Ag3 C1 Sc1 in Pm3̄m, #221 by LDA → volume 15.4 Å³/atom
Al1 Ge1 H1 Pb1 in P3m1, #156 by LDA → volume 17.7 Å³/atom